otherwise clean Si(001)-2×1, strained by −3.0% in its plane, reaction SiH2* → SiH* + H* (decomposition of an adsorbed fragment; the group's H moves to a surface Si atom that is two bonds from its site) bridging the two atoms of one dimer (Si and Si), 2.22 nm² cell; HSE06-D3(BJ)//r2SCAN+rVV10 (remark: r2SCAN+rVV10 missed its lab check on barriers; the path was followed in a higher electronic state); activation energy: 1.18 eV; reverse activation energy: 1.00 eV
α-cristobalite SiO2(101) surface with a single-silanol density of 4.9 nm⁻², reaction O-HfCl3* + MeOH → O-HfCl2(OMe)* + HCl (co-reactant's ligand exchange; following O-H* + HfCl4 → O-HfCl3* + HCl; the grafted Hf is bonded to one O and one OH of the surface), surface cell area 1.63 nm²; RPBE//r2SCAN+rVV10 (remark: r2SCAN+rVV10 missed its lab check on barriers); activation energy with respect to the adsorbed reactant: 0.89 eV; apparent activation energy (TS relative to the separated reactants): 0.44 eV; backward barrier from the adsorbed products: 0.22 eV; overall energy barrier including desorption (largest rise from any state to a later one): 0.89 eV